Computed values

[GW (G0W0@PBE)] Al₂S₃ [Cc], lattice parameters set to Al₂Se₃ values: calculated minimum direct energy gap = 4.131 eV; vs measured: unstrained Al2S3 (α, P61): band gap = 4.1 eV (300 K)